DFT results

With PBEsol, we obtain for the (100) surface of NpAs2 (P4/nmm) (7.8 Å film) a surface energy σ of 1.46 J/m².
Calculations on the point defect Mo_Sb in Y6Sb2As3Te (P-1, triclinic) (1/6 substitution) with HSE06 (remark: doubtful) yield a net μ_spin per cell of 2.674 Bohr magnetons.
With r2SCAN, we obtain for Hf2Cu2GeSiBiSb (I2_12_12_1, orthorhombic) a density of states within about 0.4 eV of the Fermi energy of 0.242 states/eV per atom and an excess enthalpy over a mechanical mixture of P-4m2 Hf2Cu2GeSiSb2 and P-4m2 Hf2Cu2GeSiBi2 of 4.083 meV atom⁻¹.
Calculations on the point defect V_C× (site 2 of 3) in ZrTi5C6 (P-3m1, trigonal) (supercell of 48 atoms) with LDA yield a density of states within about 0.4 eV of the Fermi energy of 0.210 states/eV per atom.
With LDA, we obtain for the (101) surface of Ti3Ru2Pt (P4/mmm) (11.7 Å film) (remark: doubtful: it includes the strain energy of another functional's geometry) a surface energy σ of 2.88 J/m².
With PBEsol, we obtain for RbFeO6I (P312) a largest on-site spin moment of 1.638 Bohr magnetons.
With PET-MAD-S 1.6 (machine-learned potential), we obtain for the point defect In_Zn (site 2 of 4) in Hg3Zn4Te7 (P1, triclinic) (1/8 substitution) an energy of substitution of 0.18 eV.
Calculations on Sr4Mg3(101) (I4/mmm, tetragonal) (thickness t = 8.1 Å) with r2SCAN yield an average nearest-neighbor distance ⟨dNN⟩ of 3.397 Å, a film thickness measured between the outermost atomic centers of 6.800 Å and a shortest interatomic distance of 3.075 Å.
Calculations on Hf5Ti2C3N4 (R3m, rhombohedral) with PET-OMAD-S (machine-learned potential) yield a K0 of 243 GPa.
With PBEsol, we obtain for the point defect P_As (next to 3 As, 2 Mo and 1 V) in VMoAs4 (Cm, monoclinic) (1/24 substitution) an energy of substitution of -0.41 eV.
With LDA, we obtain for SrCa2Al (P4/mmm, tetragonal) a ΔHf of -0.12 eV atom⁻¹.
Calculations on Pd4Pt2AlIn (I4/mmm, tetragonal) with HSE06 yield a density of states within about 0.4 eV of the Fermi energy of 0.544 states/eV per atom, a modulus of rigidity (Hill average) of 57.41 GPa, an isotropic Young's modulus in the Voigt–Reuss–Hill (VRH) scheme of 156.2 GPa, an excess enthalpy over a mechanical mixture of Fm-3m Pd6AlIn and Fm-3m Pt6AlIn of 4.935 meV atom⁻¹, a VRH Poisson's ratio of 0.360 and a longitudinal acoustic velocity (polycrystalline average) of 4.500 km s⁻¹.
Calculations on Zr4ZnIn (C2/m, monoclinic) with HSE06 yield a density of states within about 0.2 eV of the Fermi energy of 0.632 states/eV per atom.
With r2SCAN+SOC, we obtain for the point defect Zr_Ti in D019 Ti3In (1/18 substitution) a density of states within about 0.4 eV of the Fermi energy of 1.120 states/eV per atom.
With MACE-MPA-0 (machine-learned potential), we obtain for the (001) surface of In2Te (C2/m) (12.6 Å film) (remark: doubtful) a surface energy σ of 0.11 J/m².
With r2SCAN+rVV10, we obtain for double perovskite LiLa2ReO6 a net magnetization of 0.20 μ_B/atom.
Calculations on Rh3In4(10-11) (R-3m, rhombohedral) (thickness t = 11.5 Å) with r2SCAN yield a density of states within about 0.2 eV of the Fermi energy of 0.602 states/eV per atom.
Calculations on KAg2PSe4(100) (I-42m, tetragonal) (thickness t = 10.3 Å) with MS0 yield a VBM depth below vacuum of 4.77 eV.
Calculations on the point defect Cr_Si in pyrite-type SiN2 (1/16 substitution) with r2SCAN yield a theoretical highest occupied to lowest unoccupied eigenvalue gap of 0.495 eV.
With PET-OMAD-S+D3(BJ) (machine-learned potential), we obtain for Rb2K2Ag2AsP (Pm, monoclinic) a V/N of 27.3 Å³/atom.
Calculations on the point defect Fe_Ir (5-fold site) in Ir5Ge7 (I4mm, tetragonal) (1/15 substitution) with LDA yield a density of states within about 0.4 eV of the Fermi energy of 0.419 states/eV per atom.
Calculations on the (100) surface of CaRuNiGa2 (I-4m2) (4.1 Å film) with vdW-DF2 (remark: doubtful: it includes the strain energy of another functional's geometry) yield a surface energy σ of 0.97 J/m².
Calculations on a (100) slab of Zn2In3 (around 11 angstroms thick, outermost indium swapped out for aluminum) with HSE06 yield a theoretical band gap of 0.00 eV.
With PBEsol, we obtain for ScHf2N3(10-10) (P-3m1, trigonal) (thickness t = 8.2 Å) a density of states within about 0.2 eV of the Fermi energy of 0.348 states/eV per atom.
With HISS, we obtain for HfTiTaPd (P4mm, tetragonal) a theoretical band gap of 0.00 eV.
With r2SCAN, we obtain for the (010) surface of Ag2CdGeSe3Te (Cm) (8.4 Å film) a VBM depth below vacuum of 5.85 eV.
Calculations on the point defect Na_Si in BC8 Si (1/64 substitution) with LDA yield a theoretical highest occupied to lowest unoccupied eigenvalue gap of 0.000 eV.
With HSE06, we obtain for Mg substituting for Al (site 1 of 3) in GaAl5As4Sb2 (P2) (1 in 10) a theoretical maximum bandgap in the neighbourhood of the Fermi energy of 1.074 eV and a theoretical highest occupied to lowest unoccupied eigenvalue gap of 0.000 eV.
Calculations on a (100) film of Co2PtSi2 (about 13 Å thick (on the ordered crystal's own axes)) with PBEsol yield a density of states within about 0.2 eV of the Fermi energy of 0.745 states/eV per atom.
Calculations on Hf2Ni3 (Cmce, orthorhombic) with N12 yield a density of states within about 0.4 eV of the Fermi energy of 0.918 states/eV per atom.
With HSE06, we obtain for Zr2AlC(11-20) (R-3m, rhombohedral) (thickness t = 9.9 Å) (remark: doubtful: it includes the strain energy of another functional's geometry) a surface energy σ of 2.34 J/m².
Calculations on MoRh3Al2(110) (P4/mmm, tetragonal) (thickness t = 6.1 Å) with PBEsol yield a density of states within about 0.2 eV of the Fermi energy of 0.749 states/eV per atom.